First-principles data

compound, symmetry, case, functional, result
CuInOS, Pmm2, on the lattice of NaInOS, r2SCAN, N(E) within ~0.2 eV of E_F 0.231 states/eV per atom; average v_F 2.465 10⁵ m/s
Ni4GeSi, Pmc21, -2.4% biaxial strain in the (100) plane, PBEsol, maximum first-shell bond length around silicon 2.607 angstrom; strain component in the direction normal to (100) 2.320 %